formula  case  method  remark  transition level below conduction band (+1/-1) [eV]
N_O in a-InGaZnO₄  original O-site coordination: 1 Zn + 2 In at 1.96, 2.03 and 2.08 Å, respectively  HSE06 (relaxed in HSE06)  a learned potential made the glass; not checked against measurements, and a related check on crystals missed; the RPA puts such levels lower in energy; one site in one model  0.80